## monoclinic potassium hexaiodotellurate(IV)
PBE results
D_calc: 3.92 g/cm^3
decomposition energy (negative if stable): -25 meV atom⁻¹
cohesive energy: 2.10 eV per atom